Within a collision-limit estimate on ωB97M-V//PBE0-D3(BJ), the gas-phase reaction [GaPh3]2 → 2 GaPh3 (remark: not checked against measurements; the dimer is a loose pair) is found to have a log10 of the upper limit to the high-pressure-limit rate constant (s⁻¹) at 200 °C of 12.9.
the gas-phase reaction Ti(iPr)4 → Ti(iPr)3 + iPr was studied in a collision-limit estimate on ωB97M-V//PBE0-D3(BJ) (remark: not checked against measurements), where its log10 of the upper limit to the high-pressure-limit rate constant (s⁻¹) at 200 °C equals -5.5, its log10 of the upper limit to the high-pressure-limit rate constant (s⁻¹) at 300 °C equals -1.1 and its log10 of the upper limit to the high-pressure-limit rate constant (s⁻¹) at 400 °C equals 2.0.
Within a collision-limit estimate on CCSD(T)//PBE0-D3(BJ), the gas-phase reaction In(NMe2)(OH)2 → In(NMe2)(OH) + OH (remark: not checked against measurements; the program warned about an electronic state) is found to have a log10 of the upper limit to the high-pressure-limit rate constant (s⁻¹) at 200 °C of -20.8, a log10 of the upper limit to the high-pressure-limit rate constant (s⁻¹) at 300 °C of -14.0 and a log10 of the upper limit to the high-pressure-limit rate constant (s⁻¹) at 400 °C of -9.2.
the gas-phase reaction GeCl3(NC4H8) → GeCl3 + NC4H8 (NC4H8: pyrrolidino) was studied in a collision-limit estimate on r2SCAN-D4//PBE0-D3(BJ) (remark: not checked against measurements), where its log10 of the upper limit to the high-pressure-limit rate constant (s⁻¹) at 200 °C equals -9.2, its log10 of the upper limit to the high-pressure-limit rate constant (s⁻¹) at 300 °C equals -4.0 and its log10 of the upper limit to the high-pressure-limit rate constant (s⁻¹) at 400 °C equals -0.5.
Within a collision-limit estimate on ωB97M(2)//PBE0-D3(BJ), the gas-phase reaction Sc(nPr)3 → Sc(nPr)2 + nPr (remark: not checked against measurements) is found to have a log10 of the upper limit to the high-pressure-limit rate constant (s⁻¹) at 200 °C of -11.7, a log10 of the upper limit to the high-pressure-limit rate constant (s⁻¹) at 300 °C of -6.1 and a log10 of the upper limit to the high-pressure-limit rate constant (s⁻¹) at 400 °C of -2.2.
Within a collision-limit estimate on PBE0-D3(BJ), the gas-phase reaction SeH(vinyl) → SeH + vinyl (remark: not checked against measurements) is found to have a log10 of the upper limit to the high-pressure-limit rate constant (s⁻¹) at 200 °C of -15.8, a log10 of the upper limit to the high-pressure-limit rate constant (s⁻¹) at 300 °C of -10.0 and a log10 of the upper limit to the high-pressure-limit rate constant (s⁻¹) at 400 °C of -5.8.
the gas-phase reaction Nb(NtBu)(OMe)3 → Nb(NtBu)(OMe)2 + OMe was studied in a collision-limit estimate on r2SCAN-D4//PBE0-D3(BJ) (remark: not checked against measurements), where its log10 of the upper limit to the high-pressure-limit rate constant (s⁻¹) at 200 °C equals -26.9, its log10 of the upper limit to the high-pressure-limit rate constant (s⁻¹) at 300 °C equals -18.7 and its log10 of the upper limit to the high-pressure-limit rate constant (s⁻¹) at 400 °C equals -12.9.
the gas-phase reaction InMe2(NEtMe) → InMe2 + NEtMe was studied in a collision-limit estimate on r2SCAN-D4//PBE0-D3(BJ) (remark: not checked against measurements), where its log10 of the upper limit to the high-pressure-limit rate constant (s⁻¹) at 200 °C equals -6.3, its log10 of the upper limit to the high-pressure-limit rate constant (s⁻¹) at 300 °C equals -1.8 and its log10 of the upper limit to the high-pressure-limit rate constant (s⁻¹) at 400 °C equals 1.4.